First-principles data

- Pt2NiAl3 (R3m), +1% biaxial strain in the (11-20) plane: DFT-r2SCAN cell volume per atom 16.5 Å³/atom